Simulation summary

Formula; Space group; Case; Theory; Remark; Result
B20 CoSi; -; Bi_Si, 1 in 16; DFT (PBEsol); -; theoretical energy of the lowest unoccupied state relative to the highest occupied state 0.000 eV
HfSnS2Se2; Pm, No. 6; isolated sheet, 1 layer; PBE+D3(BJ); doubtful; electron work function 5.9 eV
K3CoF6; Fm-3m, No. 225; -; MS2; -; net magnetic moment μ 0.0 μ_B/atom
TaSnS2Se2; P3m1, No. 156; -; rSCAN; doubtful: it includes the strain energy of another functional's geometry; ΔH_f -0.7 eV atom⁻¹
CoPd(10-10); P-3m1, No. 164; 6.8 Å film; PET-OMat-S (machine-learned potential); -; surface energy σ 1.5 J m⁻²
antifluorite Li2Te; Fm-3m; (111) surface, 11.2 Å film; SCAN; -; ionisation energy 4.7 eV
ordered Hf0.5Zr0.5O2(0 1 0); Pmmn, No. 59; 5.4 Å film; DFT (PBEsol); -; conduction band minimum below the vacuum level 2.2 eV
AlGaIn2O6; R3, No. 146; -; MACE-MPA-0 (machine-learned potential); -; ΔH_f -2.1 eV atom⁻¹
Ni2Cu3; Immm, No. 71; -; PET-OMat-S (machine-learned potential); -; volume per atom 11 Å³ per atom
Sr2ZrSnO6(1 0 0); I4/m, No. 87; 5.8 Å film; DFT (PBE); -; ionisation energy 5.4 eV
CoNiCu2; Cm, No. 8; Ir_Co (next to 2 Co, 5 Cu and 5 Ni), 1 in 6; DFT (LDA); -; "density of states within about 0.4 eV of the Fermi energy 1.052 states/eV per atom; spin polarization near the Fermi level -53.02 %; maximum local spin moment 1.654 Bohr magnetons"
ilmenite-type LiNbO3; R-3, No. 148; Nb_i[0], 40-atom cell, from the pure elements; DFT (PBE); -; energy of formation 2.1 eV
RuIr(1 0 0); C2/m, No. 12; 17.5 Å film; DFT (PBEsol); -; electron work function 5.4 eV
CaCl2(1 1 1); Fm-3m, No. 225; 7.6 Å film; DFT (LDA); -; surface energy σ 0.3 J m⁻²
ordered Ta0.5Nb0.5W; C2/c, No. 15; -; DFT (PBE); -; ΔH_f -0.1 eV atom⁻¹
ordered Ga0.2Al0.8Sb; Cm, No. 8; Sb_i[0], 30-atom cell, from the pure elements; MACE-MPA-0 (machine-learned potential); -; energy of formation 3.1 eV